Simulation summary

| compound | symmetry | case | experiment | method | result |
|---|---|---|---|---|---|
| rock salt NbC | - | (001)-plane biaxial strain: -1.6% | unstrained NbC (rock-salt, Fm-3m): density 7.6 g/cm³ | DFT (PBEsol) | calculated density 8.162 g/cm³; mean nearest-neighbour distance 2.186 Å; shortest C–neighbor distance in the first coordination shell 2.186 Å; maximum first-shell bond length around carbon 2.234 Å; (001) out-of-plane strain 0.547 % |
| orthorhombic manganese boride (MnB4) | Immm, orthorhombic | AFM stacking of FM (110) layers | MnB4 (monoclinic): density 4.45 g/cm³ (theoretical density from lattice) | DFT-LDA | calculated density 4.654 g/cm³; mean nearest-neighbour distance 1.758 Å |